First-principles data

| Crystal | Case | Functional | Remark | Quadrupole coupling C_Q of ²H [MHz] | Field-gradient asymmetry η |
|---|---|---|---|---|---|
| amorphous InGaZnO4 | H atom (of a hydroxyl; nearest O at 0.973 and 2.18 Å; its O has Ga at 2.15 Å (which has 3 O), In at 2.30 Å (5 O), In at 2.40 Å (6 O)) at interstitial H (charge -1; as a hydroxyl; nearest metals In at 2.5 Å, Ga at 2.6 Å, Ga at 2.7 Å, In at 2.8 Å and Ga at 2.9 Å) | HSE06 on r2SCAN geometries | such values missed their lab check, which had only other elements; a learned potential made the glass; metals trap two of the electrons, and in HSE06 such forms are almost never as stable as charge +1 | 0.280 | 0.03 |
| non-crystalline In-Ga oxide of metal composition In:Ga = 1:2 | H atom (of a hydroxyl; nearest O at 0.978 and 1.74 Å; its O has Ga at 1.92 Å (which has 5 O), In at 2.27 Å (6 O)) at interstitial H (charge -1; as a hydroxyl; nearest metals Ga at 2.3 Å, Ga at 2.6 Å, Ga at 2.7 Å, In at 2.8 Å and Ga at 3.1 Å) | HSE06 on r2SCAN geometries | such values missed their lab check, which had only other elements; a learned potential made the glass; metals trap two of the electrons, and in HSE06 such forms are almost never as stable as charge +1; includes a lasting rearrangement of the glass | 0.248 | 0.10 |
| amorphous InGaZnO_x (In/Ga/Zn molar ratio 1/3/2) | H atom (neighbours Zn at 1.57 Å (which has 3 O), Ga at 1.82 Å (4 O); nearest O at 2.39 and 2.48 Å; H at 2.25 Å) at an O vacancy holding two H (charge 0; as two H on metals; the missing O was bonded to 1 Ga and 3 Zn; nearest metals Ga at 1.8 Å, Zn at 2.0 Å, Zn at 2.2 Å, Zn at 2.2 Å and Ga at 3.0 Å) | HSE06 on r2SCAN geometries | such values missed their lab check, which had only other elements; a learned potential made the glass | 0.095 | 0.10 |
| non-crystalline In-Ga oxide of metal composition In:Ga = 2:1 | H atom (of a hydroxyl; nearest O at 1.005 and 1.66 Å; its O has Ga at 1.98 Å (which has 5 O), Ga at 2.10 Å (5 O), In at 2.14 Å (6 O)) at interstitial H (charge +1; as a hydroxyl; nearest metals Ga at 2.5 Å, Ga at 2.6 Å, In at 2.7 Å, In at 2.8 Å and In at 2.9 Å) | DFT (r2SCAN) | such values missed their lab check, which had only other elements; a learned potential made the glass | 0.180 | 0.03 |
| non-crystalline In-Ga oxide of metal composition In:Ga = 3:1 | H atom (of a hydroxyl; nearest O at 0.982 and 1.81 Å; its O has In at 2.10 Å (which has 5 O), In at 2.24 Å (6 O)) at interstitial H (charge -1; as a hydroxyl; nearest metals In at 2.5 Å, In at 2.5 Å, In at 2.8 Å, In at 3.0 Å and In at 3.1 Å) | LAK on r2SCAN geometries | such values missed their lab check, which had only other elements; a learned potential made the glass; it may ionize in a larger cell; metals trap two of the electrons, and in HSE06 such forms are almost never as stable as charge +1; includes a lasting rearrangement of the glass | 0.237 | 0.11 |
| non-crystalline In-Zn oxide of metal composition In:Zn = 1:3 | H atom (neighbours Zn at 1.66 Å (which has 3 O), Zn at 1.74 Å (4 O); nearest O at 2.53 and 2.70 Å) at interstitial H (charge -1; as H on metal; nearest metals Zn at 1.7 Å, Zn at 1.7 Å, Zn at 2.9 Å, In at 2.9 Å and Zn at 3.1 Å) | LAK on r2SCAN geometries | such values missed their lab check, which had only other elements; a learned potential made the glass; usually not the lowest form at this charge | -0.041 | 0.87 |
| amorphous InGaZnO_x (In/Ga/Zn molar ratio 2/1/1) | H atom (neighbours Zn at 1.65 Å (which has 3 O), In at 2.04 Å (5 O); nearest O at 2.78 and 2.94 Å) at an O vacancy holding one H (charge +1; as H on metal; the missing O was bonded to 1 In, 1 Ga and 1 Zn; nearest metals Zn at 1.7 Å, In at 2.1 Å, Ga at 2.5 Å, Ga at 3.0 Å and Zn at 3.6 Å) | LAK on r2SCAN geometries | such values missed their lab check, which had only other elements; a learned potential made the glass; includes a lasting rearrangement of the glass | 0.059 | 0.29 |
| amorphous InGaZnO_x (In/Ga/Zn molar ratio 3/1/1) | H atom (of a hydroxyl; nearest O at 0.990 and 1.78 Å; its O has In at 2.14 Å (which has 4 O), In at 2.25 Å (6 O), In at 2.40 Å (6 O)) at interstitial H (charge +1; as a hydroxyl; nearest metals In at 2.6 Å, In at 2.7 Å, In at 2.8 Å, Ga at 2.8 Å and In at 3.0 Å) | DFT (r2SCAN) | such values missed their lab check, which had only other elements; a learned potential made the glass | 0.220 | 0.04 |
| amorphous InGaZnO_x (In/Ga/Zn molar ratio 5/1/3) | H atom (of a hydroxyl; nearest O at 1.010 and 1.67 Å; its O has Ga at 1.89 Å (which has 4 O), In at 2.16 Å (6 O)) at interstitial H (charge -1; as a hydroxyl; nearest metals Ga at 2.4 Å, Ga at 2.5 Å, In at 2.6 Å, Zn at 3.0 Å and In at 3.1 Å) | LAK on r2SCAN geometries | such values missed their lab check, which had only other elements; a learned potential made the glass; it may ionize in a larger cell; metals trap two of the electrons, and in HSE06 such forms are almost never as stable as charge +1; includes a lasting rearrangement of the glass | 0.167 | 0.14 |
| amorphous In2O3 | H atom (neighbours In at 1.79 Å (which has 5 O), In at 1.86 Å (4 O); nearest O at 2.31 and 2.59 Å) at interstitial H (charge -1; as H on metal; nearest metals In at 1.8 Å, In at 1.9 Å, In at 2.8 Å, In at 2.9 Å and In at 3.5 Å) | DFT (r2SCAN) | such values missed their lab check, which had only other elements; a learned potential made the glass; usually not the lowest form at this charge | 0.078 | 0.14 |
| non-crystalline Ga-Zn oxide of metal composition Ga:Zn = 1:1 | H atom (neighbours Ga at 1.67 Å (which has 3 O), Ga at 1.73 Å (3 O); nearest O at 2.60 and 2.62 Å) at an O vacancy holding one H (charge +1; as H on metal; the missing O was bonded to 3 Ga; nearest metals Ga at 1.7 Å, Ga at 2.0 Å, Ga at 2.7 Å, Zn at 3.2 Å and Zn at 3.2 Å) | LAK on r2SCAN geometries | such values missed their lab check, which had only other elements; a learned potential made the glass | 0.058 | 0.75 |
| amorphous InGaZnO_x (In/Ga/Zn molar ratio 3/1/2) | H atom (of a hydroxyl; nearest O at 0.979 and 1.80 Å; its O has Zn at 2.14 Å (which has 5 O), In at 2.15 Å (6 O), In at 2.57 Å (6 O)) at interstitial H (charge +1; as a hydroxyl; nearest metals Zn at 2.4 Å, In at 2.5 Å, In at 2.7 Å, Ga at 3.0 Å and In at 3.0 Å) | DFT (r2SCAN) | such values missed their lab check, which had only other elements; a learned potential made the glass | 0.251 | 0.04 |